DFT results

LDA run on ordered In0.8Ga0.2As0.4Sb0.6 (space group Imm2, #44), (100) surface, 8.9 Å film finished: electron affinity (EA) = 4.16 eV
PET-OMat-S (machine-learned potential) run on AuLaSrGe (space group F-43m, #216) finished: min. optical phonon freq. at Γ (imag. as negative) = 53.13 cm^-1
BEEF-vdW run on TaCa3O6 (space group R-3, #148) finished: density of states N(E) averaged over approximately EF ± 0.4 eV = 0.987 states/eV per atom
r2SCAN+D3(BJ)-ATM run on HfTiCu (space group P4/mmm), Ta substituting for Hf, 1 in 8 finished: density of states N(E) averaged over approximately EF ± 0.4 eV = 0.678 states/eV per atom
r²SCAN run on InPt2S3 (space group P-3m1, #164), Cd on the In site, 25% Cd finished: density of states N(E) averaged over approximately EF ± 0.4 eV = 0.233 states/eV per atom
r²SCAN run on famatinite (Cu3SbS4), Zn on the Cu site (site 2 of 2), 1 in 12 finished: cell length a = 5.406 Å, c lattice constant = 10.75 Å, mean dopant-site bond length (CN = 4) = 2.345 Å, volumetric strain based on volume per atom = 1.394 %
HSE06 run on InAlPSb (space group Pmc21), neutral In vacancy, 32-atom cell finished: calculated E_LUMO − E_HOMO = 0.000 eV
PBEsol run on Ca2Pt3PdZn4 (space group C222), Cu substituting for Zn (site 2 of 3), 1 in 12 (remark: doubtful: it relaxed to a cell whose proportions differ from the given one's by over 8%) finished: density of states N(E) averaged over approximately EF ± 0.4 eV = 0.291 states/eV per atom
r²SCAN run on NbFe3Ga2 (space group P-3m1) finished: total magnetic moment per atom = 1.02 μB per atom
HSE06 run on VTi2Si3 (space group Amm2, #38) finished: calculated energy gap = 0.00 eV
r2SCAN-L run on SnRhHf (space group P-62c, #190), neutral Sn-on-Rh antisite (9-fold site), 36-atom cell, from the pure elements (remark: doubtful: it includes the strain energy of another functional's geometry) finished: E_form = 4.50 eV
r2SCAN+SOC run on Sn2In3IrLa3 (space group P31m, #157), neutral La monovacancy, 27-atom cell, from the pure elements (remark: doubtful: it includes the strain energy of another functional's geometry) finished: E_form = 3.18 eV